Computed values

Calculations on tetragonal Ba₂CoSi₂O₇ with r²SCAN+U yield a net magnetization of 0.00 μ_B/atom.
With r²SCAN, we obtain for B20 CrSi (remark: the magnetic order is undecided) a net magnetization of 0.30 μ_B/atom.
With r²SCAN, we obtain for Fe3CoAl4 (P4/mmm) a net magnetization of 0.00 μ_B/atom.
Calculations on double perovskite Ca₂InSbO₆ with r²SCAN yield a net magnetization of 0.00 μ_B/atom.